DFT results

| Compound | Space group | Method | Result |
|---|---|---|---|
| Fe3CoPtNi | P3m1 | DFT (LDA) | volume per atom 11.3 Å³/atom |
| In₅As₂Sb₃ | I4̄m2, no. 119 | DFT-PBE | lattice parameter a 4.575 Å; length of lattice vector c 32.19 Å; mass per unit volume 5.369 g cm⁻³; average nearest-neighbor distance 2.774 Å; minimum interatomic distance 2.726 Å |